Calculated properties

4H-SiC (P63mc), La on Si's site, 4H polytype, quasi-cubic (k) Si site, charge -1, no free-carrier scattering, 1e20 defects/cm³, averaged over directions / r2SCAN + T-matrix and Boltzmann transport (remark: this method missed its lab check on dopants that give free carriers; the defect's scattering is probably a little low) / lattice thermal conductivity at 200 K 173 W/(m K) / lattice thermal conductivity at 400 K 105 W/(m K) / lattice thermal conductivity at 600 K 78.2 W/(m K)
silicon (100) surface in the 2×1 reconstruction with one fluorine atom at each end of every dimer, etch step (*Si)CF3 → *SiF + CF2(g) (CF2 leaving; once the site has reacted with 2 F2; C in place of the reacting Si atom), 1.18 nm² cell / HSE06-D3(BJ)//r2SCAN+rVV10 (remark: r2SCAN+rVV10 missed its lab check on desorption; may include the relief of strain in an etched pit; other bonds change too) / reaction energy (to the separated products) 1.25 eV / desorption energy of the gaseous product 0.26 eV
gaseous CHF2CHF, name: 1,2,2-trifluoroethyl radical / binary-encounter-Bethe (BEB) theory on Hartree-Fock orbitals with an ωB97M-V threshold (remark: not checked against measurements) / electron energy at the peak of the ionization cross section 112 eV
amorphous indium gallium zinc oxide with an atomic ratio of In:Ga:Zn = 1:2:1, In atom (with a share of the trapped electrons; neighbours O at 2.16, 2.16 and 2.17 Å; nearest metal Ga at 2.75 Å; 1.55 Å from the defect) at an O vacancy (charge 0; the missing O was bonded to 1 In and 2 Ga; nearest metals In at 1.6 Å, Ga at 1.7 Å, Ga at 2.1 Å, Ga at 3.5 Å and Ga at 3.7 Å) / HSE06 ΔSCF on r2SCAN geometries (remark: not checked against measurements; a learned potential made the glass) / core-level In 3d binding-energy shift (relative to its element's mean in the defect-free film) -0.82 eV
gas-phase ligand-exchange reaction SiF₄ + AlH₃ → SiHF₃ + AlH₂F / PBE0-D3(BJ)//ωB97X-D3(BJ) (remark: not checked against measurements) / reaction enthalpy at 298 K -44.4 kJ/mol
amorphous indium gallium zinc oxide with an atomic ratio of In:Ga:Zn = 4:2:3, hydroxyl's O at interstitial H (charge +1) / LAK with a full core hole on r2SCAN geometries (remark: such values missed their lab check; a learned potential made the glass; some sites aren't minima in HSE06; some sites include a lasting rearrangement of the glass) / onset of the O K-edge absorption (where the cross-section reaches 0.25 Mb, with 1 eV broadening, calibrated to ZnO's measured peak, mean over 16 sites) 533.37 eV / onset of the O K-edge absorption (where the cross-section reaches 0.25 Mb, with 1 eV broadening, calibrated to ZnO's measured peak, lowest of 16 sites) 532.60 eV / onset of the O K-edge absorption (where the cross-section reaches 0.25 Mb, with 1 eV broadening, calibrated to ZnO's measured peak, highest of 16 sites) 533.95 eV / scatter (1σ) of the onset of the O K-edge absorption (over 16 sites) 0.32 eV / onset of the O K-edge absorption (where the cross-section reaches 0.25 Mb, with 1 eV broadening, calibrated to ZnO's measured peak, mean over the 3 sites where it's bonded to 2 In and 1 Zn) 533.24 eV / onset of the O K-edge absorption (where the cross-section reaches 0.25 Mb, with 1 eV broadening, calibrated to ZnO's measured peak, mean over the 6 sites where it's bonded to 1 In and 2 Zn) 533.36 eV
N-incorporated SiO₂ on the polar surfaces of 4H-SiC, Si atom (bonded to 2 O at 1.61 to 1.66 Å, 1 N at 1.75 Å and 1 Si at 2.45 Å; 1.4 Å from the defect's centre; 1.3 Å into the amorphous SiO2 from the interface at the Si face (0001) of 4H-SiC) at an O vacancy (charge 0; 0.9 Å into the amorphous SiO2 from the interface at the Si face (0001) of 4H-SiC) in a stack / PBEsol ΔSCF on HSE06 geometries (remark: atoms' shifts narrowly missed their lab check; one small model of the interface; the frozen core made Si's shifts 12% too large in test molecules) / core-level Si 2p binding-energy shift (relative to the same atom without the defect) -0.70 eV / initial-state part of the Si 2p shift (relative to the same atom without the defect) -0.09 eV / final-state (screening) part of the Si 2p shift (relative to the same atom without the defect) -0.61 eV
added Ru atom in a-La₂O₃, charge +3, Fermi level at mid-gap, mean over cells' lowest sites / HSE06 on r2SCAN geometries (remark: not checked against measurements; a learned potential made the glass; the glass settled further in some cells) / solution energy (against a free Ru atom) -4.87 eV